[DFT-PBE] cubic HfO3Pb (#221), under 2 GPa pressure: electron effective mass m* = 0.27 m_0